With DFT (r2SCAN), we obtain for Pt2Mo-type MoNi2 a density of 9.828 g/cm3, a mean NN distance of 2.524 Å, a cell length a of 2.592 Å, a length of lattice vector b of 3.642 Å, a unit cell dimension c of 7.637 Å and a mean Ni-site bond distance (CN = 12) of 2.569 Å.

Calculations on hcp elemental barium (space group P6_3/mmc) (input structure: Cmcm, No. 63) with OFR2 (remark: doubtful) yield a mean Fermi velocity ⟨v_F⟩ of 2.323 10⁵ m/s.

Calculations on the lanthanum yttrium vanadium oxide LaYV2O8 (space group I-4m2) with HSE06+BSE (remark: doubtful) yield a binding energy of the lowest zero-momentum exciton of 1.114 eV, a first bright exciton energy E_X of 3.902 eV and a n(589 nm) with excitonic effects of 2.119.

With hybrid DFT (HSE06), we obtain for the indium scandium zinc oxide InScZnO4 (space group R3m) a calculated minimum vertical band gap of 3.446 eV.

With rev-vdW-DF2, we obtain for CN2O2Y2 (space group P6_3/mmc) ([0001] axis strained by +2.25%, remaining dimensions unchanged) a calculated minimum vertical band gap of 3.811 eV.

With DFT (PBEsol), we obtain for intermetallic LaAu2AgAl2 (space group P-3m1) (in the unit cell of SrAu2AgAl2) a resistivity ρ at 300 K of 24 μΩ·cm.

With DFT (r2SCAN), we obtain for CNVW (space group Pmn2_1) (in the unit cell of NbWCN) a calculated band gap of 0.0 eV.

Calculations on Hg5S3SeTe (space group Imm2) with DFT (PBEsol) yield a compression modulus of 54 GPa.

With DFT (r2SCAN), we obtain for intermetallic Ni2Co3Pd (space group P-6m2) a lowest zone-centre optic mode frequency (negative when imaginary) of 64.06 1/cm.

Calculations on intermetallic PdAg (space group P-6m2) with DFT (r2SCAN) yield a basal-plane resistivity due to electron-phonon scattering at 300 K of 3.928 μΩ·cm, a phonon resistivity ρ_ph parallel to c at T = 300 K of 2.873 μΩ·cm, an e-ph coupling constant of 0.148 and an electronic MFP λ_e (T = 300 K) of 34.67 nm.

With DFT (r2SCAN), we obtain for scheelite-type LuVO4 (space group I41/a) a lowest zone-centre optic mode frequency (negative when imaginary) of 113.8 1/cm.

With PET-OMat-S (machine-learned potential), we obtain for the indium gallium antimonide InGa5Sb6 (space group Pmm2) a mean atomic volume of 31 Å^3/atom.

With DFT (r2SCAN), we obtain for AsRhTe (space group P2_13) (remark: without LO-TO splitting) a highest phonon wavenumber at q = 0 (without LO–TO splitting) of 245 1/cm.

With PET-OMat-S (machine-learned potential), we obtain for Hg2Mg4SeTe5 (space group P3m1) (+1.6% [11-20] uniaxial strain) a mean atomic volume of 34 Å^3/atom.

Calculations on intermetallic Au2In (space group Cmcm) with hybrid DFT (HSE06) yield an electronic DOS in a window of about ±0.2 eV centered on the Fermi energy of 0.252 states/eV per atom.

Calculations on the titanium lead germanide Ti4PbGe (space group P-6m2) with r2SCAN+SOC yield a calculated band gap of 0.0 eV.